## fluorinated (10-10)-oriented wurtzite ZnO, fluorine areal density 11.9×10¹⁴ cm⁻², ligand transfer F* + B(NMe2)3 → NMe2* + BF(NMe2)2, which hands NMe2 to a top Zn atom (originally bonded to 4 F and 1 O), 1.34 nm² cell
RPBE//r2SCAN+rVV10 results
remark: not checked against measurements; other bonds change too; the surface is metastable, as it has a lower form
ΔE<sub>rxn</sub> (separated reactants → adsorbed products, before desorption): 0.60 eV

## amorphous indium gallium zinc oxide with an atomic ratio of In:Ga:Zn = 2:3:1, O atom (bonded to 2 In and 1 Ga; to 3 In and 1 Ga without the defect; 2.91 Å from the defect) at interstitial H (charge +1; as a hydroxyl; nearest metals Ga at 2.6 Å, Zn at 2.6 Å, In at 2.7 Å, In at 2.7 Å and In at 2.7 Å)
HSE06 on r2SCAN geometries results
remark: such values missed their lab check; a learned potential made the glass; the structure isn't a minimum in HSE06; includes a lasting rearrangement of the glass
¹⁷O quadrupolar coupling constant C_Q: 3.68 MHz

## unsupported 8-cation-layer HfO<sub>2</sub> (110) slab cleaved from the tetragonal P42/nmc phase, indexed on a 3.6 × 3.6 × 5.2 Å cell, with 2 H2O taken up on each face per 26 Å² cell
r2SCAN on r2SCAN+rVV10 geometries results
remark: the same calculation in r2SCAN+rVV10 missed its lab check; the bare film is only metastable; it may have no barrier to the lower form; only metastable
ΔE per adsorbed H<sub>2</sub>O with respect to the clean film (negative when adsorption is favored): -1.731 eV

## a-Al<sub>3</sub>O<sub>3</sub>N, reaction Al-N + HCl → Al-Cl + H-N of one molecule with one Al-N bond, mean over 3 typical bonds
r2SCAN+rVV10 results
remark: this method missed its lab check on reaction energies; a learned potential made the glass; the search is unsure in glasses with a metal; many such bonds gave no path; at some sites the attacked bond doesn't fully break; at some sites it includes a lasting rearrangement of the glass
E(product) − E(empty glass) − E(free molecule): 2.02 eV